First-principles data

Task: estimate the G₀W₀@r²SCAN result for D022 niobium trialuminide.
Answer: lifetime of electrons at 2 eV by G0W0 14.6 fs, inelastic mean free path of electrons at 2 eV by G0W0 5.9 nm, inelastic mean free path of electrons at 5 eV by G0W0 1.6 nm, lifetime of holes at 2 eV by G0W0 11.2 fs and inelastic mean free path of holes at 2 eV by G0W0 5.2 nm

Task: estimate the HSE06+D3 result for Bi4Ga2S9 (P-3c1).
Answer: magnetic moment 0.00 μB per atom

Q: What does phonons at Γ and the response to a field (r²SCAN+rVV10) give for AgZn2GaTe4 (I-42m)?
A: The static permittivity, as AMSET was given it is 11.1 and the polar phonon's effective energy is 24 meV.

Task: estimate the r²SCAN+rVV10 result for CaMg2As2 (P-3m1).
Answer: largest acousto-optic figure of merit for longitudinal sound 4.07 10⁻¹⁵ s³/kg, largest Brillouin figure n⁷p²/ρv 64.0 10⁻⁹ m² s/kg, change of the mean refractive index with pressure -0.75 10⁻³ per GPa and largest stress-optic coefficient 11.56 per TPa

Q: What does r²SCAN+rVV10 give for WRu3 (P-6m2)?
A: The density is 14.43 g/cm³, the energy above competing phases is 132 meV/atom, the cohesive energy is 7.04 eV/atom and the states at Fermi level is 0.96 per eV per atom.

Task: estimate the DFT (r2SCAN) result for SmPdGa (Pnma).
Answer: density 8.90 g/cm³, energy above competing phases -32 meV/atom and states at Fermi level 0.56 per eV per atom

Q: What does DFT (r2SCAN) give for the (103) surface plane of LaCoNiAs2 (P4/nmm) (spin-restricted)?
A: The work function is 3.83 eV.

Q: What does r²SCAN, harmonic give for HgZnS2 (R3m)?
A: The lowest optical phonon at Γ (negative if imaginary) by r2SCAN is 37 cm⁻¹, the highest phonon at Γ without the LO shift by r2SCAN is 326 cm⁻¹, the lowest phonon among the waves that double the cell (negative if imaginary) by r2SCAN is 17 cm⁻¹, the most imaginary phonon (negative, or 0 if there is none) by r2SCAN is 0 cm⁻¹, the top of the phonon spectrum by r2SCAN is 335 cm⁻¹ and the mean phonon frequency by r2SCAN is 176 cm⁻¹.

Q: What does DFT (r2SCAN) give for Ba2Lu2O5 (Ima2)?
A: The electronic permittivity is 3.79, the lowest optical vibration at Γ is 71 cm⁻¹ and the highest vibration at Γ, with the longitudinal shift is 657 cm⁻¹.

Task: estimate the DFT (r2SCAN) result for CuGa3As2Te2 (P-4m2).
Answer: lattice thermal conductivity along a at 300 K by the Boltzmann equation in r2SCAN 15.22 W/(m K), lattice thermal conductivity along b at 300 K by the Boltzmann equation in r2SCAN 15.22 W/(m K), lattice thermal conductivity along c at 300 K by the Boltzmann equation in r2SCAN 9.34 W/(m K), free path beyond which half of the heat is carried at 300 K by the Boltzmann equation in r2SCAN 99.4 nm, mean lattice thermal conductivity with one isotope of each element at 300 K by the Boltzmann equation in r2SCAN 13.61 W/(m K) and share of the heat-carrying phonons' scattering that is by four-phonon collisions at 300 K by the Boltzmann equation in r2SCAN 12.2 %

Task: estimate the Boltzmann equation in the hybrid HSE06 result for Cu2CdSnTe2S2 (Fmm2).
Answer: share of the lattice thermal conductivity that is tunnelling between modes at 300 K by the Boltzmann equation in HSE06 2.67 %, ratio of the lattice thermal conductivity in HSE06 at 300 K in the best direction to that in the worst 1.32, lattice thermal conductivity in HSE06 at 300 K in the worst direction 2.80 W/(m K), mean width of the phonons, as a share of their frequency, in HSE06 at 300 K 3.5 % and mean lattice thermal conductivity at 300 K by the Boltzmann equation in HSE06 3.29 W/(m K)

Task: estimate the r²SCAN+rVV10 result for the (011) surface plane of K5AsS4Br2 (Amm2).
Answer: surface energy 0.24 J/m²

Task: estimate the Boltzmann equation in the hybrid HSE06+D3 result for tetradymite-type Sb2Te2Se (R-3m) (temperature: 300) (remark: k-mesh untested).
Answer: mean lattice thermal conductivity at 300 K by the Boltzmann equation in HSE06 2.36 W/(m K), lattice thermal conductivity in its worst direction at 300 K by the Boltzmann equation in HSE06 0.70 W/(m K) and ratio of the best direction's lattice thermal conductivity to the worst's at 300 K by the Boltzmann equation in HSE06 4.55

Task: estimate the DFT (r2SCAN) result for the (410) surface plane of MgAgAs (Pnma).
Answer: surface energy 0.58 J/m²

Task: estimate the DFT (r2SCAN) result for Nd3PS3 (R3c) (spin-restricted).
Answer: bulk modulus 79 GPa

Task: estimate the DFT (r2SCAN) result for the (100) surface of K2MoO4 (C2/m).
Answer: surface energy 0.27 J/m²